Compound  Symmetry  System  Theory  Remark  Result
CaLa3Ag4 intermetallic  #123  -  r2SCAN  -  ρλ product along the least favorable axis 15.6 ×10⁻¹⁶ Ω m²
cesium thallium molybdenum chloride (CsTlMoCl6)  #149  -  HSE06  -  calculated minimum direct band gap 1.22 eV
YPdAuZn intermetallic  #160  -  r2SCAN  -  ρλ product along the least favorable axis 19.4 ×10⁻¹⁶ Ω m²
Ta2V3Mo6  C2/m  -  r2SCAN  -  Fermi-level density of states g(E_F) in the presence of SOC 0.62 per eV per atom
C10H14  #14  -  r²SCAN+rVV10  -  electron density-of-states effective mass 5.4 m0; N_c at room temperature 3.1e+20 per cm³; energy of the next conduction band above the lowest one 0.00 eV; effective mass of a hole (m*_h) 3.1 m0; hole density-of-states effective mass 5.8 m0; 300 K effective density of valence-band states N_V 3.5e+20 per cm³
lutetium copper silicide (Lu3Cu4Si4)  #71  -  r2SCAN  -  11 component of the elastic stiffness tensor in Voigt notation 238 GPa; 12 component of the elastic stiffness tensor in Voigt notation 77.6 GPa; 13 component of the elastic stiffness tensor in Voigt notation 56.6 GPa; 22 component of the elastic stiffness tensor in Voigt notation 222 GPa; 23 component of the elastic stiffness tensor in Voigt notation 60.8 GPa; 33 component of the elastic stiffness tensor in Voigt notation 247 GPa
lithium beryllium iodide (Li2BeI4)  #121  -  r²SCAN+rVV10  -  shear modulus μ 5.9 GPa; tensile modulus 15.5 GPa; Poisson's ratio 0.31; mass density 3.83 g/cm^3; modulus of hydrostatic compression 13.2 GPa; universal anisotropic index 1.5
calcium lanthanum iron oxide (CaLa2FeO6)  #12  -  r²SCAN+U  -  B/G 2.72; speed of sound (longitudinal) 5.82 km/s; v_t 2.89 km/s; Debye-averaged speed of sound 3.25 km/s; Debye temperature 407 K; minimum lattice thermal conductivity 1.1 W/m·K
C6H8F12N4Ta2  #14  -  r²SCAN+rVV10  -  1s-projected electron count per H site in the occupied bands 0.6; occupied H 1s band centre relative to the VBM -7.82 eV; 2p-projected electron count per F site in the occupied bands 5.5; occupied F 2p band centre relative to the VBM -4.22 eV
cesium gold bromide (CsAuBr4)  #14  -  r²SCAN+rVV10  -  calculated direct band gap with SOC 1.59 eV
C10H24Cl3CuN  P-1  -  r²SCAN+rVV10  -  modulus of the copper nuclear quadrupole coupling e²Qq/h 41.9 MHz; frequency of the uppermost Cu NQR line 21.0 MHz
MnNiIrAl intermetallic  #216  -  r2SCAN  -  magnitude of the Mn spin magnetic moment with spin-orbit coupling 3.70 Bohr magnetons; magnitude of the Ni spin magnetic moment with spin-orbit coupling 0.88 Bohr magnetons; magnitude of the Ir spin magnetic moment with spin-orbit coupling 0.42 Bohr magnetons; total m_s (with SOC) 4.96 μB per formula unit
lanthanum bismuth nitride (La4Bi2N)  #11  -  r²SCAN+rVV10  -  E_form -1.19 eV/atom
ZnFeGeO4  P4122  -  r²SCAN+U  -  hull distance 22 meV per atom; mass density 5.81 g/cm^3
Ag4NiTeO6  P-1  -  HSE06  -  highest Ni on-site moment magnitude within atom-centered spheres 1.70 Bohr magnetons
NbRuRhIr intermetallic  #47  -  r2SCAN  metallic, and in good metals electrons carry most of the heat  B/G 1.73; speed of sound (longitudinal) 6.19 km/s; v_t 3.54 km/s; Debye-averaged speed of sound 3.93 km/s; Debye temperature 479 K; minimum lattice thermal conductivity 1.2 W/m·K
SmAuSb2  P4/nmm  121Sb Mössbauer spectrum  r²SCAN+rVV10  -  mean isomer shift δ with respect to InSb -0.42 mm/s
Au4Sn2Bi3  C2/m  -  r²SCAN+rVV10  -  average volume per atom 24.7 Å^3/atom
WNi2Rh intermetallic  #119  -  r2SCAN  -  unscreened plasma energy of the conduction electrons 4.52 eV; solar-weighted absorptance of an optically thick sample 39 %; visible light transmittance of a 10 nm film 11 %; width of the hyperbolic region 0.00 eV; average interband contribution to Im(ε) in the 800–2500 nm range 36
Hf2Ni2Cu3 intermetallic  #12  -  r2SCAN  -  principal EFG component V_zz at the Hf site -7.30 ×10²¹ V/m²; Hf-site field-gradient asymmetry parameter 0.37; modulus of the hafnium nuclear quadrupole coupling e²Qq/h 595 MHz; frequency of the uppermost Hf NQR line 126 MHz; principal EFG component V_zz at the Ni site 4.13 ×10²¹ V/m²; Ni-site field-gradient asymmetry parameter 0.23
Ba3Si2N4  #74  -  r2SCAN  -  ρλ product along the least favorable axis 242 ×10⁻¹⁶ Ω m²
Hf2GeAs  #166  -  r2SCAN  -  modulus of the germanium nuclear quadrupole coupling e²Qq/h 0.593 MHz; frequency of the uppermost Ge NQR line 0.099 MHz; principal EFG component V_zz at the As site -0.36 ×10²¹ V/m²; As-site field-gradient asymmetry parameter 0.00; modulus of the arsenic nuclear quadrupole coupling e²Qq/h 2.73 MHz; frequency of the uppermost As NQR line 1.37 MHz
C12H16Br2CuN2O3  P-1  -  r²SCAN+rVV10  -  magnetic moment per atom 0.00 μB per atom
Cu2Ti3Sb(PO4)6  R3  -  r²SCAN+U  -  hull distance 59 meV per atom; mass density 3.54 g/cm^3; ΔH_f (incl. SOC) -2.424 eV/atom
FrMnCmSe3  Cmcm  -  r²SCAN+rVV10 shifted to the HSE06 gap  -  n_∞ 2.29; high-frequency relative permittivity 5.25; real part of the complex refractive index at 589 nm 2.43; Δn (long-wavelength limit) 0.171; birefringence Δn at 589 nm 0.241; Abbe coefficient 11
ZrTaGa  Ima2  -  r2SCAN  -  absorption cross section per unit volume of a small sphere in water from 400 to 700 nm 14 μm²/μm³; absorption cross section per unit volume of a small sphere in water from 700 to 1350 nm 4.8 μm²/μm³
magnesium indium aluminum sulfide (MgInAlS4)  #82  -  r²SCAN shifted to the HSE06 gap  -  E_onset (direct absorption, α = 1/μm) 3.73 eV; calculated absorption edge offset above E_g 0.17 eV; E_onset (direct absorption, α = 10/μm) 4.32 eV; α at 589 nm (direct transitions only) 0.00 per μm; maximum theoretical PV efficiency for a 0.5-micrometer-thick absorber (direct absorption only) 0.4 %
Ba3InSn8  P3m1  -  r2SCAN  -  mean net atomic charge of Ba from Bader analysis 1.19 e; mean net atomic charge of In from Bader analysis 0.03 e; mean net atomic charge of Sn from Bader analysis -0.45 e
AgCdF4  I4/mcm  -  r²SCAN shifted to the HSE06 gap  -  n_∞ 1.72; high-frequency relative permittivity 2.96; real part of the complex refractive index at 589 nm 1.78; Δn (long-wavelength limit) 0.113; birefringence Δn at 589 nm 0.156; Abbe coefficient 12
Hf2CP  #194  -  r2SCAN  -  interband part of Im ε(ω) at a photon energy of 0.5 eV 12; interband part of Im ε(ω) at a photon energy of 0.75 eV 5.8; interband part of Im ε(ω) at a photon energy of 1 eV 5.2; interband part of Im ε(ω) at a photon energy of 1.25 eV 7.6; interband part of Im ε(ω) at a photon energy of 1.5 eV 10; interband part of Im ε(ω) at a photon energy of 2 eV 14
C32H36N2O4S2  #2  -  r²SCAN + SOC  -  hole-band spin splitting 0.00 meV; linear spin-splitting coefficient for holes 0.00 eV Å; conduction-electron spin splitting 0.00 meV; linear spin-splitting coefficient of the conduction band 0.00 eV Å
barium gold selenide (BaAu2Se2)  #141  -  r²SCAN+rVV10  -  5p-projected electron count per Ba site in the occupied bands 6.0; occupied Ba 5p band centre relative to the VBM -12.70 eV; 5d-projected electron count per Au site in the occupied bands 9.6; occupied Au 5d band centre relative to the VBM -2.87 eV; 4p-projected electron count per Se site in the occupied bands 5.0; occupied Se 4p band centre relative to the VBM -2.54 eV